First-principles data

Within DFT-r2SCAN, B6Ta2Ti2V (space group Cmmm, no. 65) is found to have a bare plasma frequency ω_pl of 3.45 eV, a Fermi-surface rms average of v_F of 4.83 ×10⁵ m/s, a product of resistivity and mean free path of 21.2 ×10⁻¹⁶ Ω m², a lowest Drude plasma frequency of 2.52 eV, a largest intraband plasma frequency of 4.11 eV and a ρ × λ (best axis) of 15.7 ×10⁻¹⁶ Ω m². Within DFT-r2SCAN, Ga2RhSn (space group Cmcm, no. 63) is found to have a real part of the dielectric function at 633 nm of -1.8 and an imaginary part of the dielectric function at 633 nm of 28. Within DFT-r2SCAN, AsHfZr (space group Pnma, no. 62) is found to have a lightness in the CIE L*a*b* color space of 75, a CIE 1976 a* coordinate of 1, a b* of 3 and a chroma (C*_ab) of 3. Cr2MnO6Ti (space group R3, no. 146) was studied in r2SCAN+U, where its volume magnetization μ_0M equals 0.11 T. Within DFT-r2SCAN, CaMg2Pd3 (space group P4/mmm, no. 123) (remark: metallic, and in good metals electrons carry most of the heat) is found to have a K/μ of 4.09, a longitudinal sound velocity of 4.17 km s⁻¹, a speed of sound (transverse waves) of 1.79 km s⁻¹, an average speed of sound of 2.02 km s⁻¹, a Debye characteristic temperature of 232 K and a minimal lattice thermal conductivity (k_min) of 0.64 W m⁻¹ K⁻¹. zirconium phosphite (space group P-3, no. 147) was studied in r2SCAN+rVV10, where its K_0 equals 28 GPa. PdSnTe3 (space group P21/m, no. 11) was studied in r2SCAN+rVV10, where its volume per atom equals 29.1 Å³/atom. Within DFT-r2SCAN, CaHf2P3 (space group P-3m1, no. 164) is found to have an absorption cross section per particle volume (C_abs/V) for a small sphere immersed in water, 400 to 700 nm of 11 μm²/μm³ and an absorption cross section per particle volume (C_abs/V) for a small sphere immersed in water, 700 to 1350 nm of 11 μm²/μm³. CaLi3N3Re (space group R-3, no. 148) was studied in DFT-r2SCAN, where its average Li Bader charge equals 0.86 e, its average Ca Bader charge equals 1.48 e, its average Re Bader charge equals 1.24 e and its average N Bader charge equals -1.77 e. Within r2SCAN+rVV10, TiVSe2I2 (space group Imm2) is found to have a number of 3d electrons per titanium atom in filled states of 2.7, a band center ε_3d − E_VBM of occupied Ti states of -2.32 eV, a number of 3d electrons per vanadium atom in filled states of 3.7, a band center ε_3d − E_VBM of occupied V states of -1.82 eV, a number of 4p electrons per selenium atom in filled states of 4.5 and a band center ε_4p − E_VBM of occupied Se states of -3.00 eV. Within DFT-r2SCAN, Cr2K2NpS6 (space group C2/m, no. 12) is found to have an absolute value of the nuclear quadrupole coupling constant of chromium of 2.17 MHz and a highest ν_NQR(Cr) of 1.08 MHz. Within DFT-r2SCAN, GeNaO5Os (space group C2/c, no. 15) is found to have a magnitude of m_s(Os) with SOC of 1.07 Bohr magnetons. Al2Pd9Zr (space group P4/mmm, no. 123) was studied in DFT-r2SCAN, where its volume per atom equals 15.0 Å³/atom. CuMg2O8P2 (space group P-1, no. 2) was studied in r2SCAN+U, where its number of 3d electrons per copper atom in filled states equals 9.2, its band center ε_3d − E_VBM of occupied Cu states equals -3.26 eV, its number of 3p electrons per phosphorus atom in filled states equals 1.0, its band center ε_3p − E_VBM of occupied P states equals -5.14 eV, its number of 2p electrons per oxygen atom in filled states equals 5.2 and its band center ε_2p − E_VBM of occupied O states equals -2.89 eV. Within DFT-r2SCAN, As2NiSc2 (space group P63mc, no. 186) is found to have a mean Sc Bader volume of 10.9 Å^3, a mean Ni Bader volume of 14.0 Å^3 and a mean As Bader volume of 25.9 Å^3. Bi6Ca5Cl12O8 (space group Immm, no. 71) was studied in DFT-r2SCAN, where its E_above_hull equals 0.0 meV atom⁻¹, its crystal binding energy relative to isolated atoms equals 4.09 eV per atom, its density equals 4.97 g/cm³ and its ΔE_f with SOC equals -1.992 eV per atom. Within r2SCAN+U+rVV10 shifted to the HSE06 gap, Cl6KMoTl (space group P-31c, no. 163) is found to have an index of refraction at 589 nm for light polarized perpendicular to the c-axis of 2.06 and a c-axis refractive index at 589 nm of 2.11. Within DFT-r2SCAN, Al4Fe5 (space group I4/mmm, no. 139) is found to have a ρ × λ (worst axis) of 13.8 ×10⁻¹⁶ Ω m² and a transport spin polarization of 69 %. AgLa3Ru2 (space group P4/mmm, no. 123) was studied in DFT-r2SCAN, where its ħω_p (intraband, unscreened) equals 3.76 eV, its lowest of the three principal unscreened plasma energies equals 3.14 eV, its first (lowest) plasmon energy equals 10.75 eV, its opaque-surface solar absorptance α_sol equals 41 %, its daylight transmittance of a 10 nm film equals 19 % and its width of the hyperbolic frequency range equals 0.00 eV. Within DFT-HSE06, Cl2F5Mn2Rb3 (space group I4/mmm, no. 139) is found to have a highest Mn on-site moment magnitude within atom-centered spheres of 4.23 Bohr magnetons. Within r2SCAN+rVV10, H3S2 (space group P1, no. 1) is found to have a volume per atom of 14.8 Å³/atom. La4PSnTe2 (space group P2/m, no. 10) was studied in r2SCAN+rVV10, where its volume per atom equals 32.8 Å³/atom. SrLa2WO7 (space group P21/c) was studied in r2SCAN shifted to the HSE06 gap, where its absorption threshold for vertical transitions at α = 1 μm⁻¹ equals 4.60 eV, its calculated absorption onset energy minus bandgap equals 0.09 eV, its absorption threshold for vertical transitions at α = 10 μm⁻¹ equals 4.86 eV, its coefficient of direct absorption for 589 nm light equals 0.00 per μm and its photovoltaic efficiency limit of a 0.5 μm film from direct optical transitions equals 0.0 %. Within DFT-r2SCAN, C3Sr3Te (space group P-6m2, no. 187) is found to have an average electron effective mass of 1.10 m₀.